DFT results

According to harmonic transition-state theory on RPBE//rev-vdW-DF2, the bond-breaking step that turns adsorbed CH2N(CH2)CH2CH2N into adsorbed CH2N(CH)CH2CH2N plus hydrogen adatom on Co/Si-terminated CoSi2(110) has a lg(k_fwd/s⁻¹) at 200 °C of 7.0, a lg(k_fwd/s⁻¹) at 300 °C of 8.2, a lg(k_fwd/s⁻¹) at 400 °C of 9.0 and a log10 of the backward rate constant in site⁻¹ s⁻¹ at 300 °C and unit coverages of 8.8.

According to harmonic transition-state theory on optB88-vdW//rev-vdW-DF2, the reaction SiFN(CH3)2* → N(CH3)2* + SiF* on Si-terminated ZrSi2(021) (axes c < a < b) (remark: the same calculation in rev-vdW-DF2 missed its lab check on barriers) has a lg(k_fwd/s⁻¹) at 200 °C of 6.8, a lg(k_fwd/s⁻¹) at 300 °C of 7.9, a lg(k_fwd/s⁻¹) at 400 °C of 8.6 and a log10 of the backward rate constant in site⁻¹ s⁻¹ at 300 °C and unit coverages of 2.9.